Calculated properties

compound	case	method	remark	E_ads (negative for stable adsorption) [eV]
AlCl3/a-SiO2 (2.1 OSiMe3 nm⁻², 2.1 OH nm⁻²)	adsorbed without dissociation, 0.69/nm²	r²SCAN+rVV10	not checked against measurements; distant slab atoms move, so it may depend on the cell's size; one small patch, and a learned potential made the glass; counts from the monomer, though the vapour can be largely dimers; the surface is metastable, as it has a lower form	-1.76